DFT results

According to CCSD(T) embedded in RPA+, interstitial Si (Si_i) diffusion in alumina (corundum, neutral) (remark: this method missed its lab check) has an Em in the (0 0 1) plane of 2.16 eV.
At the hybrid DFT (HSE06) level, interstitial Ti (Ti_i) diffusion in HZO (space group #7) (ordered ferroelectric, +4 charge state) (remark: The lowest form's or the saddle's largest moves, in the smaller cell and then in HSE06, add up to over 0.8 Å, so HSE06's value is less sure) shows a barrier to migration in the [1 0 0] direction of 2.92 eV.
At the DFT (r2SCAN) level, La migration by the interstitial mechanism in Si3N4 (β-phase, charge +3) (remark: this method missed its lab check) shows a ΔEm ([0 0 1] direction) of 0.26 eV.
At the hybrid DFT (HSE06) level, interstitial Ru (Ru_i) diffusion in aluminum nitride (+2 charge state) shows an Em in the (0 0 1) plane of 3.45 eV.
At the hybrid DFT (HSE06) level, interstitial N (N_i) diffusion in YAG (space group #230) (garnet, -1 charge state) shows a barrier to migration in the [1 1 -1] direction of 1.08 eV.
At the RPA+ on HSE06's orbitals level, interstitial Na (Na_i) diffusion in gallium oxide (β-phase, +1 charge state) (remark: this method missed its lab check) shows a ΔEm ([0 1 0] direction) of 0.39 eV.
At the RPA+ on HSE06's orbitals level, interstitial Cr (Cr_i) diffusion in aluminum arsenide (+1 charge state, unpaired electrons: 5) shows a migration energy Em for 3D transport of 0.74 eV.
According to DFT (r2SCAN), interstitial H (H_i) diffusion in IGZO (space group #10) (ordered crystalline, +1 charge state) has a barrier to migration in the [0 1 0] direction of 0.38 eV, an upper-bound estimate of the (0 0 1) in-plane migration energy barrier of 0.55 eV and an Em (3D, upper bound) of 1.38 eV.
At the RPA+ on r2SCAN's orbitals level, interstitial Mn (Mn_i) diffusion in gallium antimonide (+2 charge state, unpaired electrons: 5) shows a migration energy Em for 3D transport of 0.45 eV.
According to hybrid DFT (HSE06), La migration by the interstitial mechanism in BN (space group P63/mmc) (hexagonal, charge +3) has an Em in the (0 0 1) plane of 0.17 eV.
According to HSE06 on a learned potential's paths, Ba vacancy diffusion in SnBa4S5 (space group #79) (ion charge: 2, path: the easiest) has a diffusion energy barrier of 1.20 eV.
According to HSE06 on a learned potential's paths, interstitial Li (Li_i) diffusion in CdLiNaBr4 (space group #74) (ion charge: 1, path: the easiest) has a diffusion energy barrier of 0.15 eV.
According to r2SCAN on a learned potential's paths, Ti migration by the vacancy mechanism in Ti5Ga2C3 (space group R-3m) (path: the easiest) has a diffusion energy barrier of 3.17 eV.
At the RPA+ on HSE06's orbitals level, interstitial As (As_i) diffusion in carbon (diamond-cubic, +1 charge state, unpaired electrons: 2) (remark: If the spin changes on the way, to 0 unpaired electrons, the barrier in r2SCAN could be as low as 7.98 eV; If the spin changes on the way, to 0 unpaired electrons, the barrier in HSE06 could be as low as 7.86 eV; The program warned of lost_moment) shows a migration energy Em for 3D transport of 8.23 eV.
At the hybrid DFT (HSE06) level, interstitial W (W_i) diffusion in indium oxide (bixbyite, +4 charge state) (remark: In r2SCAN a form with the displaced host atom further from the guest, or the host further rearranged, lies up to 1.2 eV below the lowest compact form; If the spin changes on the way, to 2 unpaired electrons, the barrier in r2SCAN could be as low as 1.58 eV; If the spin changes on the way, to 2 unpaired electrons, the barrier in HSE06 could be as low as 1.50 eV; this method missed its lab check) shows a migration energy Em for 3D transport of 1.92 eV.
At the RPA+ on r2SCAN's orbitals level, F vacancy diffusion in cesium fluoride (rock-salt, +1 charge state) shows an energy barrier of the shortest elementary jump (4.25 Å) of 0.53 eV.
At the DFT (r2SCAN) level, Ru migration by the interstitial mechanism in WSe2 (space group P63/mmc) (bulk 2H, charge 0, unpaired electrons: 2) shows an Em in the (0 0 1) plane of 0.82 eV and an Em (3D, upper bound) of 2.63 eV.
At the DFT (r2SCAN) level, the Co–vacancy pair moving on the W sublattice in tungsten shows a migration barrier for 3D percolation of 1.84 eV, a highest TS energy among impurity hops of 0.92 eV, a Qd of 5.36 eV, a vacancy formation energy (VFE) of 3.67 eV and an impurity-vacancy binding energy (positive for attraction) of 0.15 eV. Experiment gives W (phase not stated) an activation energy of diffusion of 418 kJ/mol (for Co, 1365 to 1533 K).
At the DFT (r2SCAN) level, the Ta–vacancy pair moving on the Ti sublattice in titanium dioxide (rutile, -3 charge state) (remark: this method missed its lab check) shows a ΔEm ([0 0 1] direction) of 2.09 eV.
At the DFT (r2SCAN) level, B migration by the interstitial mechanism in GaP (space group F-43m) (zinc-blende, charge +1) shows a migration barrier for 3D percolation of 0.86 eV.
According to hybrid DFT (HSE06), interstitial Zn (Zn_i) diffusion in silicon carbide (3C, +2 charge state) (remark: this method missed its lab check) has a migration energy Em for 3D transport of 1.91 eV.
At the r2SCAN on a learned potential's paths level, La vacancy diffusion in tetragonal lanthanum vanadate (space group #141) (ion charge: 3, path: the easiest) shows a diffusion energy barrier of 2.01 eV.
According to r2SCAN+rVV10 on a learned potential's paths, Sn vacancy diffusion in Sn3PbTe4 (space group #221) (ion charge: 2, path: the easiest) has a diffusion energy barrier of 1.33 eV.
At the DFT (r2SCAN) level, the N–vacancy pair moving on the O sublattice in hafnium oxide (space group #29) (polar orthorhombic, +1 charge state) shows a barrier to migration in the [0 0 1] direction of 1.24 eV, a highest TS energy among impurity hops of 1.24 eV, an upper-bound estimate of the (0 1 0) in-plane migration energy barrier of 1.54 eV and an Em (3D, upper bound) of 1.74 eV.